Simulation summary

* monoclinic ZnTa2BrCl5 [Cm]: DFT (LDA) (remark: doubtful: it includes the strain energy of another functional's geometry) excess enthalpy over a mechanical mixture of C2/m Ta2ZnBr6 and C2/m Ta2ZnCl6 1.805 meV/atom